Calculated properties

compound; system; theory; remark; result
clean a-HfO2 surface; bis(ethylbenzene)molybdenum adsorbed, 1.19 nm² of surface per supercell; transition-state theory on optB88-vdW//r²SCAN+rVV10; "not checked against measurements; crowded by its periodic images; one patch of a glass that a learned potential made"; "molecular desorption activation energy from the local Arrhenius slope at 250 °C 1.51 eV; log10 of the rate coefficient for molecular desorption in s⁻¹ at 150 °C 0.8; log10 of the rate coefficient for molecular desorption in s⁻¹ at 250 °C 4.3; log10 of the rate coefficient for molecular desorption in s⁻¹ at 350 °C 6.6; log10 of the rate coefficient for molecular desorption in s⁻¹ at 450 °C 8.2"
OH-terminated amorphous SiO2 (4.1 OH nm⁻²); "reaction Ru(tmm)(CO)3 → Ru(tmm)(CO)2* + CO (Ru(tmm)(CO)3 = tricarbonyl(trimethylenemethane)ruthenium) at a full inhibitor layer of 1,3-diisopropylimidazol-2-ylidene (bound by IiPr + H* → C9H17N2*; 0.7 per nm²), surface cell area 1.45 nm², p = 10 Pa"; transition-state theory on HSE06-D3(BJ)//r²SCAN+rVV10; "not checked against measurements; an unconfirmed saddle; one patch of a glass that a learned potential made; the slab has a lower form; with estimated vibrations"; log10 of the rate constant from the adsorbed state in s⁻¹ at 250 °C -5.1
bare (10-10) face of ruthenium; "reaction HfCl4 → HfCl4* (between the inhibitors) at a full inhibitor layer of (dimethylamino)trimethylsilane (bound by SiMe3(NMe2) → SiC5H14N* + ½ H2; 2.2 per nm²), surface cell area 0.92 nm², p = 10 Pa"; transition-state theory on optB88-vdW//r²SCAN+rVV10; "not checked against measurements; from a constrained structure, not a true saddle; its electronic state is in doubt; r2SCAN+rVV10's magnetism here may be an artefact; the top may be a constrained point on the way into the layer; with estimated vibrations"; "Arrhenius activation energy for reaction from the adsorbed state (250 °C) 0.48 eV; log10 of the rate constant from the adsorbed state in s⁻¹ at 250 °C 8.8; log k_b (base 10, backward reaction, s⁻¹) at 250 °C -3.2; log10 of the reactive uptake coefficient at 250 °C -0.8"
bare W(110); "reaction HfCl4 → HfCl3* + Cl* at a full inhibitor layer of 1,2-ethanedithiol (bound by ethanedithiol → C2H5S2* + ½ H2; 3.4 per nm²), less one molecule per cell,, 1.48 nm² cell, gas at 10 Pa"; transition-state theory on rev-vdW-DF2//r²SCAN+rVV10; "not checked against measurements; an unconfirmed saddle; with estimated vibrations"; "Arrhenius activation energy for reaction from the adsorbed state (250 °C) 0.40 eV; log10 of the rate constant from the adsorbed state in s⁻¹ at 250 °C 9.3; log k_b (base 10, backward reaction, s⁻¹) at 250 °C 12.6; log10 of the forward rate per site in s⁻¹ at 250 °C, ignoring the reverse reaction 4.1"
bare (100) face of copper; "tetrakis(dimethylamido)hafnium adsorbed on a full inhibitor layer of butanethiol (bound by BuSH → C4H9S* + ½ H2; 5.9 per nm²), less one molecule per cell,, surface cell area 1.01 nm², p = 10 Pa"; transition-state theory on optB88-vdW//r²SCAN+rVV10; "not checked against measurements; the reference layer relaxed to a lower form; with estimated vibrations"; log10 of the equilibrium fractional coverage of the molecular (non-dissociated) precursor state at 250 °C, ignoring its reactions -7.0
clean TiN (100) facet; "reaction Ru(EtCp)(NC4H4) → C11H12NRu* + H* (by C-H scission, on the surface's metal atoms; Ru(EtCp)(NC4H4) = (ethylcyclopentadienyl)(pyrrolyl)ruthenium) at a full inhibitor layer of aniline (bound by aniline → C6H6N* + ½ H2; 4.5 per nm²), surface cell area 1.78 nm², p = 10 Pa"; transition-state theory on rev-vdW-DF2//r²SCAN+rVV10; "not checked against measurements; from a constrained structure, not a true saddle; the inhibitors move aside, over an unknown barrier; with estimated vibrations"; log10 of the reactive uptake coefficient at 250 °C -46.2
a-Si3N4 with 4.3 NH2/nm² and 4.3 NH/nm²; "bis(ethylcyclopentadienyl)ruthenium adsorbed on a full inhibitor layer of pinacolborane (bound by HBpin + H* → BC6H12O2* + H2; 1.7 per nm²), less one molecule per cell,, 1.16 nm² of surface per supercell"; transition-state theory on HSE06-D3(BJ)//r²SCAN+rVV10; "not checked against measurements; one patch of a glass that a learned potential made; the slab has a lower form; with estimated vibrations"; "molecular desorption activation energy from the local Arrhenius slope at 250 °C 1.13 eV; log10 of the rate coefficient for molecular desorption in s⁻¹ at 150 °C 4.7; log10 of the rate coefficient for molecular desorption in s⁻¹ at 250 °C 7.3; log10 of the rate coefficient for molecular desorption in s⁻¹ at 350 °C 9.1"
clean a-Al2O3 surface; tricarbonyl(trimethylenemethane)ruthenium adsorbed, 1.11 nm² of surface per supercell; r²SCAN+rVV10; "one patch of a glass that a learned potential made; the adsorbed molecule has a nearly broken bond"; E_ads of the molecule (negative = bound) -1.39 eV